Simulation summary

At the r2SCAN level, an In atom (bonded to 6 O at 2.12 to 2.22 Å) in low-density amorphous InGaZnO4 (5.53 g/cm³) (sample 6, generated by quenching, no defect introduced) (remark: such values missed their lab check, which had only other elements; a learned potential made the glass) shows a ¹¹⁵In NMR quadrupolar coupling parameter C_Q of 142 MHz and an asymmetry parameter of the nuclear quadrupole interaction of 0.77.